{"formula": "Ti4AlSi3", "sg": "I4/mmm", "xc": "PW91", "remark": "doubtful: it includes the strain energy of another functional's geometry", "formation energy from the elements [eV per atom]": -0.5}
{"formula": "CdPbSSe", "sg": "I-4m2", "xc": "SevenNet-l3i5 (machine-learned potential)", "formation energy from the elements [eV per atom]": -0.5}
{"formula": "orthorhombic NiGe", "xc": "DFT-PBE", "formation energy from the elements [eV per atom]": -0.3}
{"formula": "PbSnTe2", "sg": "P4/mmm", "xc": "PET-OMAD-S (machine-learned potential)", "formation energy from the elements [eV per atom]": -0.3}